| Compound | Symmetry | Method | Result |
|---|---|---|---|
| sodium scandium sulfide NaSc2S3 | P6_3/mmc | DFT (r2SCAN) | bulk modulus 67 GPa |
| Rb-Tl-Bi compound Rb3Tl3Bi2 | Cmcm | DFT (r2SCAN) | magnetic moment 0.00 μB/atom |